Simulation summary

Within r2SCAN+rVV10, the reaction Si-H* + Si2H6 → Si-SiH3* + SiH4 (ligand exchange on a hydrogen-ended surface) on Si(100)-2×1 fully terminated by H–Si–Si–H dimers (1.18 nm² supercell) is found to have a zero-point correction to the activation barrier (from the adsorbed state) of -0.07 eV, a zero-point correction to the transition-state energy (relative to the separated reactants) of -0.03 eV, a zero-point correction to the adsorption energy before reaction of 0.04 eV and a zero-point correction to the reaction energy (from the separated reactants to the separated products) of -0.01 eV. The reaction O-AlMe(OiPr)* → O-AlHMe* + Me2C=O (β-hydride elimination; following O-H* + AlMe2(OiPr) → O-AlMe(OiPr)* + CH4; the grafted Al is bonded to one O and one OH of the surface) on silanol-terminated SiO₂(101) in the α-cristobalite structure, α_OH = 4.9 OH/nm² (single silanols only) (1.63 nm² surface cell) was studied in transition-state theory on ωB97M-V//r2SCAN+rVV10 with a CCSD(T) cluster correction (remark: not checked against measurements; a higher saddle may lie on the way; the products lie above the transition state), where its log10 of the rate constant of crossing the barrier in s⁻¹ (100 °C) equals -19.9, its log10 of the rate constant of crossing the barrier in s⁻¹ (200 °C) equals -12.8, its log10 of the rate constant of crossing the barrier in s⁻¹ (300 °C) equals -8.2 and its log10 of the rate constant of crossing the barrier in s⁻¹ (400 °C) equals -4.9. Interstitial Fe in MgO [Fm-3m] (with the pure elements as reservoirs) was studied in HSE06 (remark: a lower state may be missing; a hybrid suits this metal reservoir poorly; not checked against measurements), where its formation energy with Fermi level in mid gap equals 7.55 eV, its most stable charge with Fermi level in mid gap equals 2 e, its formation energy with Fermi level at valence band top (charge +3) equals -0.19 eV, its formation energy with Fermi level at valence band top (charge +2) equals 1.02 eV, its formation energy with Fermi level at valence band top (charge +1) equals 4.51 eV and its formation energy with Fermi level at valence band top (charge 0) equals 9.90 eV. Within r2SCAN, an O atom (bonded to 1 In, 1 Ga and 2 Zn at 1.87 to 2.20 Å) in amorphous InGaZnO4 (cooled at 3 K/ps) (defect-free, quenched sample 7) (remark: such values missed their lab check; a learned potential made the glass) is found to have a quadrupole coupling C_Q of ¹⁷O of -2.88 MHz and a field-gradient asymmetry η of 0.88. the tin–barium neutral-atom pair in isolation (lowest-lying state found, unrestricted orbitals) was studied in scalar-relativistic r2SCAN, where its net number of unpaired spins (0.35 Å apart) equals 0.00, its net number of unpaired spins (0.4 Å apart) equals 0.00, its net number of unpaired spins (0.45 Å apart) equals 0.00, its net number of unpaired spins (0.5 Å apart) equals 0.00, its net number of unpaired spins (0.7 Å apart) equals 2 and its net number of unpaired spins (0.8 Å apart) equals 4. Within ωB97X-D3(BJ), the transition state for the gas-phase abstraction reaction NbCl₅ + CH₃ → NbCl₄ + CH₃Cl (doublet reaction channel) is found to have a Nb-Cl distance (breaking bond) of 2.32 Å, a Nb-Cl Mayer bond order (breaking bond) of 1.03, a C-Cl distance (forming bond) of 2.48 Å and a C-Cl Mayer bond order (forming bond) of 0.22. Within harmonic transition-state theory on rev-vdW-DF2, the reaction CH3NH* → CH2NH* + H* on Si-terminated MnP-type RhSi(011) (axes b < a < c) (remark: this method missed its lab check on barriers) is found to have a log10 of the forward rate constant in s⁻¹ (200 °C) of 3.7, a log10 of the forward rate constant in s⁻¹ (300 °C) of 5.1, a log10 of the forward rate constant in s⁻¹ (400 °C) of 6.1 and a log10 of the backward rate constant in s⁻¹ (300 °C, per site at unit coverages) of 11.6. the NiSi₂/Al₀.₇₅Sc₀.₂₅N/NiSi₂ stack in short circuit ((0001)-oriented wurtzite film, Si-terminated (111) electrodes) (8 cation planes thick, ordered alloy with zigzag chains of the rarer cation, fluorite-type NiSi2 strained to fit the film, abrupt single-domain model) was studied in RPBE on r2SCAN+rVV10 geometries (remark: the same calculation in HSE06 missed its lab check), where its electron barrier (interface that the polarization points away from) equals 1.95 eV, its electron barrier (interface that the polarization points toward) equals 1.87 eV, its hole barrier (interface that the polarization points away from) equals 1.71 eV and its hole barrier (interface that the polarization points toward) equals 1.80 eV. Within r2SCAN ΔSCF on r2SCAN+rVV10 geometries, a C atom (in CH3; bonded to 3 H, and to 3 Ru of the surface) of reacted SiMe3(OEt) (split into C4H11OSi (on Ru) and CH3 (on Ru)) on clean Ru(0001) (θ = 0.99 nm⁻²) (remark: not checked against measurements; other products may be lower) is found to have a core-level C 1s binding-energy shift (relative to C bonded to 3 H and Si in gaseous SiMe3(OEt), after adding the adsorbate-free surface's work function) of -0.60 eV, an initial-state part of the C 1s shift (relative to C bonded to 3 H and Si in gaseous SiMe3(OEt), after adding the adsorbate-free surface's work function) of 2.74 eV and a final-state (screening) part of the C 1s shift (relative to C bonded to 3 H and Si in gaseous SiMe3(OEt), after adding the adsorbate-free surface's work function) of -3.34 eV. Within r2SCAN on r2SCAN+rVV10 geometries, a surface Al atom (bonded to 5 O, and to Cl of the adsorbate; 2.0 Å below the adsorbate-free surface's top heavy atom) beside intact adsorbed HfCl4 on amorphous Al₂O₃ bearing 7.2 OH groups per square nanometer (θ = 0.90 nm⁻²) (remark: one small patch, and a learned potential made the glass; the surface is metastable, as it has a lower form; a bond of the surface opens) is found to have a Bader charge of Al (ground state) of 2.50 e and a Bader charge of Al (with the core hole, counting its charge) of 2.90 e. Within LAK on r2SCAN geometries, an O atom (bonded to 1 In and 3 Zn at 1.94 to 2.10 Å) in amorphous 5:1:6 indium-gallium-zinc oxide (melt-quench model no. 1, without defects) (remark: such values missed their lab check; a learned potential made the glass) is found to have a quadrupole coupling C_Q of ¹⁷O of 1.53 MHz. Within B2GP-PLYP-D3(BJ)//ωB97X-D3(BJ), the gas-phase dissociative ionization e⁻ + tBuNHNH2 → (CH3)3CNNH2 + H⁺ + 2 e⁻ (parent molecule: tert-butylhydrazine) (remark: this method's mean absolute error is over its lab check's limit) is found to have a thermochemical threshold energy at 0 K of 16.87 eV. Within PBE0-D3(BJ)/SMD//B3LYP-D4 with no outer waters, the reaction [Co(C₂H₇NO)(H₂O)₄]²⁺ + C₂H₇NO ⇌ [Co(C₂H₇NO)₂(H₂O)₂]²⁺ + 2 H₂O in aqueous solution (ligand, in any protonation state: ethanolamine) (remark: the same calculation in ωB97M-V/SMD missed its lab check; the method's mean absolute error on like measurements is 8.8 log units) is found to have a log10 of the binding constant at 25 °C of 6.3. Within HISS, a Ga vacancy near the interface of Al2O3 on GaN(0001) (6.1 Å into the GaN from interface 1, the Ga face, (0001), of GaN against Al2O3, at a site bonded to 4 N, Fermi level at the VBM of GaN, against α-Ga) (remark: one site in one model; a broken-symmetry spin state; a hybrid's energy for a metal is a doubtful reference; not checked against measurements) is found to have a formation energy (charge +1) of 6.77 eV. single hydrogen atom at an oxygen vacancy site in amorphous In-Ga-Zn oxide, cation ratio In:Ga:Zn = 4:1:1 (charge state -1, H bonded to Ga (1.63 Å) and In (1.93 Å), closest O 2.39 Å away from H) was studied in r2SCAN (remark: a learned potential made the glass; this method's wavenumbers just missed their lab check), where its highest harmonic wavenumber of H equals 1736 cm-1 and its Bader charge of H equals -0.48 e. the reaction SiBr* + H* → HBr* + Si* on Si-terminated NbSi2(10-12) was studied in optB88-vdW//rev-vdW-DF2 (remark: the same calculation in rev-vdW-DF2 missed its lab check; the saddle has no imaginary mode on a rigid slab), where its activation barrier from the separately adsorbed reactants equals 1.88 eV. Within ωB97M-V/SMD//B3LYP-D4, the third transition state in the aqueous cleavage of the Hf-O bond of Hf(OH)3-OHf(OH)3 (a cluster model of HfO2) by HF2⁻ (1 further explicit water, etchant at 1 mol/L, a path on which the metal first binds the new group; at this point: H transfer) is found to have a Hf-O Wiberg bond order (bond to the leaving group) of 0.44, an intrinsic atomic orbital charge on the central Hf of 1.78 e and an intrinsic atomic orbital charge on the leaving O of -0.88 e. Within RPBE ΔSCF on r2SCAN+rVV10 geometries, a C atom (bonded to 3 H and In; one of 2 alike) of intact adsorbed InMe3 on clean Mo(110) (θ = 0.89 nm⁻²) (remark: its lab check passed, but had no case like this; partly dissociated, with a bond stretched by over 18%; at best metastable, as a reacted form is lower) is found to have a core-level C 1s binding energy (from the Fermi level, calibrated to one measured line) of 283.02 eV. Substitutional Y on the Ga site at the (111) intrinsic stacking fault in GaAs [F4̄3m] (defect charge 0, its bulk site taken as zero) was studied in HSE06 on r2SCAN geometries (VASP) (remark: not checked against measurements), where its site energy (0.4 Å from the fault's middle towards the cation face, in hexagonal stacking) equals -0.180 eV and its site energy (2.9 Å from the fault's middle towards the anion face, in hexagonal stacking) equals -0.074 eV. HfCo2Si2 [I4/mmm] (averaged over orientations, single crystal with fully diffuse surfaces) was studied in r2SCAN + spin-orbit coupling + a Boltzmann size-effect model (remark: not checked against measurements; its bulk resistivity comes from a calculation that missed its lab check), where its thin-film resistivity at 295 K (5 nm thick) equals 29.3 μΩ cm, its thin-film resistivity at 295 K (10 nm thick) equals 22.2 μΩ cm, its thin-film resistivity at 295 K (20 nm thick) equals 18.4 μΩ cm and its thin-film resistivity at 295 K (50 nm thick) equals 16.1 μΩ cm. An O atom (bonded to 1 Ga and 3 Zn at 1.86 to 2.08 Å) in amorphous 2:1:3 indium-gallium-zinc oxide (melt-quench model no. 2, without defects) was studied in LAK on r2SCAN geometries (remark: such values missed their lab check; a learned potential made the glass), where its quadrupole coupling C_Q of ¹⁷O equals 2.27 MHz. Within LDA, Gd–Sc co-doped polar o-phase HfO₂ (Pca2_1) with Gd on 6.25% and Sc on 6.25% of cation sites, compensated by vacancies on 3.12% of O sites (zero external stress, one special quasi-random Hf₂₈Gd₂Sc₂O₆₂ cell, domain-wall-free switching with interchange of the spacer and polar layers) (remark: not checked against measurements) is found to have a switching barrier of 39.3 meV per formula unit, an energy of the reversed state relative to the start, with the dopants left in place of 18.0 meV per formula unit and a spontaneous polarization (half the charge switched along c) of 46.8 μC/cm². A Ga atom (bonded to 4 O and 1 H; to 5 O without the defect; 1.77 Å from the defect) at an O vacancy holding one H (charge +1; as H on metal; the missing O was bonded to 3 Ga; nearest metals Ga at 1.7 Å, Ga at 1.9 Å, Ga at 2.5 Å, Ga at 3.1 Å and Ga at 3.5 Å) in amorphous-phase Ga₂O₃ was studied in r2SCAN (remark: not checked against measurements; a learned potential made the glass; without the cell's charged background, about 0.2 eV higher per unit of positive charge; with the core hole its sign may differ), where its initial-state Ga 1s binding-energy shift (relative to its element's mean in the defect-free film) equals 0.56 eV and its initial-state Ga 1s binding-energy shift (relative to the same atom without the defect) equals 0.64 eV. an adatom of Au on free-standing puckered monolayer SnSe was studied in dielectric-dependent range-separated hybrid r2SCAN (remark: the defect holds the carrier little better than the perfect sheet does; the same atoms are lower as another defect; an unsure charge correction; such values missed their lab check), where its transition level above valence band (-1/-2) equals 2.23 eV, its transition level below conduction band (-1/-2) equals -0.04 eV and its transition level relative to the vacuum level (-1/-2) equals -2.85 eV.